DFT results

According to r²SCAN, Pb substituting for V in VCo3 (space group Pm-3m) (1 in 8) has a substitution energy E$_{sub}$ of 3.2 eV.